crystal & symmetry & functional & result & experiment \\
\hline
Ti$_{2}$RbCl$_{6}$ & C2/m, #12 & r2SCAN+U+rVV10 shifted to the HSE06 gap & refractive index in the long-wavelength limit 2.08; ε$_{∞}$ 4.31; refractive index at 589 nm 1.59; long-wavelength birefringence 0.871; birefringence value (Δn) at λ = 589 nm 0.608; energy at which direct absorption first reaches 1 per micrometre 0.99 eV & - \\
Pb$_{4}$As$_{2}$S$_{6}$ICl & Pmn2$_{1}$, #31 & r2SCAN+rVV10 shifted to the HSE06 gap & refractive index in the long-wavelength limit 2.82; ε$_{∞}$ 7.94; refractive index at 589 nm 3.10; long-wavelength birefringence 0.133; birefringence value (Δn) at λ = 589 nm 0.180; energy at which direct absorption first reaches 1 per micrometre 2.76 eV & - \\
Mg$_{2}$SrNaF$_{7}$ & Imma, #74 & r2SCAN shifted to the HSE06 gap & refractive index in the long-wavelength limit 1.39; ε$_{∞}$ 1.93; refractive index at 589 nm 1.40; long-wavelength birefringence 0.002; birefringence value (Δn) at λ = 589 nm 0.002; Abbe value 110 & - \\
cubic CsMnF3 & Pm-3m & r2SCAN+U shifted to the HSE06 gap & refractive index in the long-wavelength limit 1.58; ε$_{∞}$ 2.49; refractive index at 589 nm 1.59; Abbe value 74; energy at which direct absorption first reaches 1 per micrometre 6.93 eV; calculated offset of the absorption onset above the band gap 0.85 eV & CsMnF3 (phase not stated): refractive index = 1.527 (298 K, mean index) \\
Zn3B7O13Cl & F-43c & r2SCAN shifted to the HSE06 gap & refractive index in the long-wavelength limit 1.74; ε$_{∞}$ 3.01; refractive index at 589 nm 1.75; Abbe value 71; energy at which direct absorption first reaches 1 per micrometre 7.03 eV; calculated offset of the absorption onset above the band gap 0.21 eV & - \\
CsCl-type RbI & Pm$\bar{3}$m, #221 & r2SCAN+rVV10 shifted to the HSE06 gap & refractive index in the long-wavelength limit 1.82; ε$_{∞}$ 3.30; refractive index at 589 nm 1.86; Abbe value 26; energy at which direct absorption first reaches 1 per micrometre 4.85 eV; calculated offset of the absorption onset above the band gap 0.29 eV & RbI (rock salt, Fm-3m): electronic permittivity = 2.7; RbI (rocksalt, Fm-3m): refractive index = 1.65 (single crystal) \\
thenardite (Na2SO4) & Fddd & r2SCAN shifted to the HSE06 gap & refractive index in the long-wavelength limit 1.51; ε$_{∞}$ 2.29; refractive index at 589 nm 1.52; long-wavelength birefringence 0.012; birefringence value (Δn) at λ = 589 nm 0.012; Abbe value 85 & refractive index = 1.477 (thenardite, at 589 nm), size of the birefringence = 0.013 (thenardite) \\
SrSiB$_{2}$O$_{6}$ & R$\bar{3}$, #148 & r2SCAN shifted to the HSE06 gap & refractive index in the long-wavelength limit 1.69; ε$_{∞}$ 2.84; refractive index at 589 nm 1.70; long-wavelength birefringence 0.053; birefringence value (Δn) at λ = 589 nm 0.055; Abbe value 79 & - \\
Ag$_{2}$Cs$_{2}$SeS & P2$_{1}$/m, #11 & r2SCAN+rVV10 shifted to the HSE06 gap & refractive index in the long-wavelength limit 1.95; ε$_{∞}$ 3.81; refractive index at 589 nm 2.05; long-wavelength birefringence 0.181; birefringence value (Δn) at λ = 589 nm 0.244; Abbe value 12 & - \\
C12H14Cl2N2Pd & P-1 & r2SCAN+rVV10 shifted to the HSE06 gap & refractive index in the long-wavelength limit 1.82; ε$_{∞}$ 3.30; refractive index at 589 nm 1.86; long-wavelength birefringence 0.232; birefringence value (Δn) at λ = 589 nm 0.253; Abbe value 26 & - \\
Fr6Co2O5 & Cm & r2SCAN+U+rVV10 shifted to the HSE06 gap & refractive index in the long-wavelength limit 1.98; ε$_{∞}$ 3.91; refractive index at 589 nm 2.06; long-wavelength birefringence 0.048; birefringence value (Δn) at λ = 589 nm 0.071; energy at which direct absorption first reaches 1 per micrometre 2.70 eV & - \\
Tl$_{2}$HI$_{2}$ & C2/m, #12 & r2SCAN shifted to the HSE06 gap+SOC & refractive index in the long-wavelength limit 2.48; ε$_{∞}$ 6.14; refractive index at 589 nm 2.81; long-wavelength birefringence 0.145; birefringence value (Δn) at λ = 589 nm 0.206; energy at which direct absorption first reaches 1 per micrometre 2.28 eV & - \\